| Formula | Space group | Theory | Result |
|---|---|---|---|
| MnGeO4 | I41md | r2SCAN+U | mean Bader charge (Mn) 2.07 e; mean Bader charge (Ge) 2.59 e; mean Bader charge (O) -1.17 e |
| C19H18O | #9 | r2SCAN+rVV10 | field gradient Vzz (O) -18.3 ×10²¹ V/m²; field gradient's asymmetry (O) 0.42; quadrupole coupling size (O) 11.3 MHz; highest NQR line (O) 3.29 MHz |
| MgCoO2 | P21/m | r2SCAN+U | elastic constant (C46) 11.2 GPa |
| GaCu4Sr2Si3 | #115 | r2SCAN | colour CIELAB (L*) 80; colour CIELAB (a*) -2; colour CIELAB (b*) 20; colour CIELAB (C*) 20 |
| brookite (titanium(IV) oxide) | - | r2SCAN | distance to the next valence band 0.08 eV |
| RhCoBi2O6 | #14 | r2SCAN+U | states at the Fermi level 0.25 per eV per atom |
| PuMgBiO6 | #163 | HSE06 | computed band gap 2.11 eV |
| Ca5Mg2Zn | Pbam | r2SCAN | nearest neighbours (Ca–Zn) 3.07 Å; nearest neighbours (Ca–Mg) 3.40 Å |
| Sc6P2SeS3 | C2/m | r2SCAN | electrons per atom (filled shells, Sc 3d) 1.9; band centre from the Fermi level (filled shells, Sc 3d) -3.53 eV; electrons per atom (filled shells, P 3p) 4.1; band centre from the Fermi level (filled shells, P 3p) -3.68 eV; electrons per atom (filled shells, Se 4p) 4.8; band centre from the Fermi level (filled shells, Se 4p) -4.98 eV |
| Zr6AuGa | Pm-3 | r2SCAN | interband ε2 (3 eV) 11; interband ε2 (5 eV) 6.8 |
| AuRh2Ca6 | #71 | r2SCAN | resistivity times mean free path along worst axis 37.8 ×10⁻¹⁶ Ω m²; spin polarisation of current 13 % |
| CuPdLa | #12 | r2SCAN | energy of formation -0.55 eV/atom |
| MgIn19 | P4/mmm | r2SCAN | mean Bader basin volume (Mg) 8.9 Å³; mean Bader basin volume (In) 26.8 Å³ |
| C8H12ClN3O3S | #4 | r2SCAN+rVV10 | hole mass (along a) 2.5 m_e; hole mass (normal to the ab plane) 10 m_e |
| Mg2TiRh5B2 | P4/mbm | r2SCAN | unscreened plasma energy of free electrons 3.51 eV; least unscreened plasma energy over polarisations 2.91 eV; lowest plasmon 16.68 eV; sunlight absorbed by an opaque piece 46 %; daylight through a 10 nm film 23 %; width of hyperbolic range 0.00 eV |
| MgInGaSn | F-43m | r2SCAN | computed band gap with spin-orbit coupling 0.00 eV |